Computed values

formula	symmetry	system	method	remark	result	observed
Co3Li2O8Ta	R-3m, rhombohedral	+2% axial strain along [0001] at fixed cross-section	PBEsol	-	electron band mass 1.49 m0	-
SiP (silicon monophosphide)	-	2D sheet, under an in-plane biaxial strain of +2%	PET-OMat-S (machine-learned potential)	-	total energy per atom referenced to zero strain 7.502 meV atom⁻¹; average in-plane stress (tensile positive) 1.925 N/m	-
HfO5W	Pmn21, orthorhombic	at 8 GPa	HSE06@PBE	-	computed bandgap energy 2.5 eV	-
B2PSb	P3m1	-	PBEsol	-	computed lowest direct bandgap 1.147 eV	-
PtS4Zr	P2/m, monoclinic	+1.5% biaxial strain parallel to (100)	r2SCAN+D3(BJ)	-	computed bandgap energy 0.9 eV	-
Ti4GeC3	P-43m	-	PET-MAD-S 1.6 (machine-learned potential)	-	longitudinal acoustic velocity (polycrystalline average) 6.285 km/s; polycrystalline transverse sound velocity 2.213 km/s; Θ_D (elastic) 302.1 K	-
As2Ga3P	P3m1, trigonal	-3% axial strain along [1-100] at fixed cross-section	PBEsol	-	computed bandgap energy 0.6 eV	-
CdH6Pt	R-3, rhombohedral	at 3 GPa	LDA	-	computed lowest direct bandgap 2.046 eV	-
As3La4	I-43d, cubic	-	vdW-DF-cx	doubtful: it includes the strain energy of another functional's geometry	formation enthalpy -1.4 eV/atom	-
Nb2Se5	I4/mmm, tetragonal	at 2 GPa	revTPSS	-	computed bandgap energy 0.0 eV	-
CuAsSe2	P-4m2	-	PBEsol	-	formation enthalpy 0.0 eV/atom	CuAsSe2 (phase not stated): formation enthalpy = -73.8 kJ/mol, or -0.191 eV/atom (298 K, EMF)
LiS2Sc	R3m, rhombohedral	-	PBE	-	electron band mass 1.83 m0	-
Li12Au4SO11	Amm2	-	PBEsol	doubtful	electron band mass 1.19 m0	-
quartz-type gallium orthophosphate	-	-1.2% biaxial strain parallel to (0001)	PBE	-	total energy per atom referenced to zero strain 1.254 meV atom⁻¹; mean biaxial stress (tension positive) -0.872 GPa	-
HfMoN2	P-6m2, hexagonal	-	SevenNet-0 (machine-learned potential)	-	lowest optical-branch frequency at the BZ center (negative for an imaginary mode) 72.69 cm-1	-
Hf2LuO8Ta	I-4, tetragonal	-	MACE-MPA-0 (machine-learned potential)	-	lowest optical-branch frequency at the BZ center (negative for an imaginary mode) 83.63 cm-1	-